DFT results

KAlF₂Cl₂ (space group P4/mmm) | HSE03 (remark: without LO-TO splitting) | highest zone-center phonon 524 cm⁻¹